Computed values

## SrNiCuAu (Pm), +1% biaxial strain in the (100) plane
DFT (r2SCAN) results
longest distance from Au to its first shell of neighbours: 3.334 Å
strain normal to the (100) plane: -1.035 %